{"formula": "FeB-type hafnium monosilicide(100) surface", "sg": "Pnma", "case": "13.8 Å thin film", "xc": "DFT (PBE)", "workfunction [eV]": 2.77}
{"formula": "Hf2TiNb3N6", "sg": "P3m1", "case": "O(N) (site 6 of 6), 4.17% O-doped", "xc": "AM05", "electronic DOS in a window of about ±0.4 eV centered on the Fermi energy [states/eV per atom]": 0.326}
{"formula": "L10 iron palladium", "xc": "DFT (PBE)", "cell volume per atom [Å³ per atom]": 13.8}
{"formula": "BaAl4", "sg": "I4/mmm", "case": "Ga(Al) (5-fold site), (001)-oriented, in-plane biaxial strain of +1.5%, 1 of 20 sites doped", "xc": "DFT (PBE)", "electronic DOS in a window of about ±0.4 eV centered on the Fermi energy [states/eV per atom]": 0.287}
{"formula": "Sn2GeS2Se4", "case": "neutral Ge(Sn) (next to 3 S and 3 Se) in a sheet, simulation box of 27 atoms", "xc": "HSE06 hybrid DFT", "calculated max. energy gap near E_F [eV]": 1.150, "calculated HOMO-LUMO energy gap ΔE_HL [eV]": 1.150}
{"formula": "Sn3SiGe4", "sg": "P-43m", "case": "B(Sn), sublattice concentration 1/12", "xc": "r2SCAN meta-GGA", "remark": "doubtful", "electronic DOS in a window of about ±0.4 eV centered on the Fermi energy [states/eV per atom]": 0.117}
{"formula": "germanium diselenide(100) surface", "sg": "Fdd2", "case": "12.8 Å thin film", "xc": "DFT (PBE)", "mean nearest-neighbour distance [Å]": 2.374, "z_max − z_min of the slab's atomic positions [Å]": 11.61, "minimum distance between any two atoms [Å]": 2.284}
{"formula": "Lu3InAl4O12", "sg": "R3", "xc": "r2SCAN meta-GGA", "cell volume per atom [Å³ per atom]": 10.1}